RPBE gives P transport along the coincidence interface of Cu(111) with TaN(0001) of WC type, Ta-terminated (matched at 4:3 surface cells, rotated by 30°, TaN strained by -0.6% and -0.6%) (remark: the same calculation in r2SCAN missed its lab check; an idealized interface) a migration barrier of the pair of substitutional P and a vacancy on Cu sites (along [-101]) of 0.63 eV and a migration barrier of the pair of substitutional P and a vacancy on Cu sites (along [1-21]) of 0.63 eV.